Simulation summary

When an In atom (bonded to 5 O and 1 H; to 6 O without the defect; 2.37 Å from the defect) at interstitial H (charge -1; as H on metal; nearest metals Zn at 1.8 Å, In at 2.0 Å, In at 2.4 Å, Ga at 2.7 Å and Ga at 2.7 Å) in a-InGaZnO4 (cooling rate 3 K/ps) is calculated with DFT (r2SCAN) (remark: such values missed their lab check, which had only other elements; a learned potential made the glass; usually not the lowest form at this charge), the ¹¹⁵In NMR quadrupolar coupling parameter C_Q is 242 MHz and the quadrupole asymmetry parameter η is 0.78.